DFT results

Crystal & Case & Method & Remark & Quadrupole coupling C_Q of ¹⁷O [MHz] & Field-gradient asymmetry η \\
\hline
InGaZnO4 with an amorphous structure & O atom (bonded to 2 In, 1 Ga and 1 Zn; 3.07 Å from the defect) at an O vacancy holding two H (charge +2; as one H on metal and a hydroxyl; the missing O was bonded to 1 In, 1 Ga and 1 Zn; nearest metals Zn at 1.9 Å, Ga at 2.0 Å, In at 2.5 Å, Ga at 2.7 Å and Ga at 3.1 Å) & DFT (r2SCAN) & such values missed their lab check; a learned potential made the glass & -1.99 & 0.72 \\